[rev-vdW-DF2//r2SCAN+rVV10] clean TiN (100) facet, reaction Ru(EtCp)(NC4H4) → C11H12NRu* + H* (by C-H scission, on the surface's metal atoms; Ru(EtCp)(NC4H4) = (ethylcyclopentadienyl)(pyrrolyl)ruthenium), A = 1.16 nm² per cell (remark: not checked against measurements): adsorbed-product state energy with respect to the isolated reactants = -1.21 eV
[rev-vdW-DF2//r2SCAN+rVV10] methylated a-SiO2 representing SiOCH, with surface densities of 2.8 nm⁻² for Si-CH3 and 1.4 nm⁻² for OH, reaction O-H* + NiCp2 → O-Ni(C5H5)* + CpH (NiCp2 = bis(cyclopentadienyl)nickel), A = 1.45 nm² per cell (remark: r2SCAN+rVV10 missed its lab check on barriers; one patch of a glass that a learned potential made; the slab may have a lower form): activation barrier from the adsorbed state = 0.88 eV, energy of the transition state with respect to the separated reactants = 0.33 eV
[transition-state theory on rev-vdW-DF2//r2SCAN+rVV10] amorphous HfO2 with 6.7 OH per nm², tris(methylcyclopentadienyl)yttrium adsorbed on a full inhibitor layer of butanethiol (bound by BuSH + OH* → C4H9S* + H2O; 3.3 per nm²), 1.19 nm² cell (remark: not checked against measurements; crowded by its periodic images; one patch of a glass that a learned potential made; with estimated vibrations): Arrhenius parameter E_a of molecular desorption at 250 °C = 0.72 eV, log10 of the rate constant for non-dissociative desorption in s⁻¹ at 150 °C = 9.6, log10 of the rate constant for non-dissociative desorption in s⁻¹ at 250 °C = 11.3, log10 of the rate constant for non-dissociative desorption in s⁻¹ at 350 °C = 12.4
[r2SCAN+rVV10] bare Cu(110), reaction Ru(tmm)(CO)3 → Ru(tmm)(CO)2* + CO* (Ru(tmm)(CO)3 = tricarbonyl(trimethylenemethane)ruthenium) at a full inhibitor layer of (dimethylamino)trimethylsilane (bound by SiMe3(NMe2) → SiC5H14N* + ½ H2; 1.9 per nm²), 1.08 nm² cell (remark: not checked against measurements): adsorbed-product state energy with respect to the isolated reactants = 0.18 eV
[transition-state theory on optB88-vdW//r2SCAN+rVV10] bare Ru(0001), reaction HfCp(NMe2)3 → C11H22HfN3* + H* (by C-H scission; HfCp(NMe2)3 = (cyclopentadienyl)tris(dimethylamido)hafnium) at a full inhibitor layer of butyltrihydroxysilane (bound by Si(nBu)(OH)3 → SiC4H11O3* + ½ H2; 5.1 per nm²), less one molecule per cell,, 1.57 nm² cell, gas at 10 Pa (remark: not checked against measurements; a higher saddle may lie on the way; a product has no bond to the surface, and might desorb; an unconfirmed saddle; assumes that the H is carried off; the reference layer relaxed to a lower form; with estimated vibrations): log₁₀ of the net reaction rate per surface site (s⁻¹) at 150 °C, side reactions ignored = -28.6, log₁₀ of the net reaction rate per surface site (s⁻¹) at 250 °C, side reactions ignored = -24.5, log₁₀ of the net reaction rate per surface site (s⁻¹) at 350 °C, side reactions ignored = -21.7
[rev-vdW-DF2//r2SCAN+rVV10] clean (110) facet of W, reaction SiMe2(tBu)(NMe2) → SiMe2(tBu)* + NMe2* (SiMe2(tBu)(NMe2) = (tert-butyl)(dimethylamino)dimethylsilane), A = 1.13 nm² per cell (remark: r2SCAN+rVV10 missed its lab check on barriers): activation barrier from the adsorbed state = 0.83 eV, energy of the transition state with respect to the separated reactants = -0.12 eV